Computed values

gaseous InCl2(StBu), name: (tert-butanethiolato)dichloroindium | G0W0@ωB97X-D3(BJ)//ωB97X-D3(BJ) (remark: not checked against measurements) | binding energy of occupied level 14, counted from the highest, with levels of like energy grouped 21.8 eV | binding energy of occupied level 15, counted from the highest, with levels of like energy grouped 22.9 eV | binding energy of occupied level 16, counted from the highest, with levels of like energy grouped 23.8 eV | binding energy of occupied level 17, counted from the highest, with levels of like energy grouped 24.4 eV | binding energy of occupied level 18, counted from the highest, with levels of like energy grouped 25.7 eV | binding energy of occupied level 19, counted from the highest, with levels of like energy grouped 25.7 eV
gaseous Sn(OH)(Me-amd), name: (N,N'-dimethylacetamidinato)(hydroxo)tin | G0W0@ωB97X-D3(BJ)//ωB97X-D3(BJ) (remark: not checked against measurements) | binding energy of occupied level 14, counted from the highest, with levels of like energy grouped 15.9 eV | binding energy of occupied level 15, counted from the highest, with levels of like energy grouped 16.5 eV | binding energy of occupied level 16, counted from the highest, with levels of like energy grouped 16.7 eV | binding energy of occupied level 17, counted from the highest, with levels of like energy grouped 17.7 eV | binding energy of occupied level 18, counted from the highest, with levels of like energy grouped 21.4 eV | binding energy of occupied level 19, counted from the highest, with levels of like energy grouped 23.2 eV